[r²SCAN] Lu(SeO3)F (space group P21/c): r2SCAN band gap without spin-orbit coupling = 4.84 eV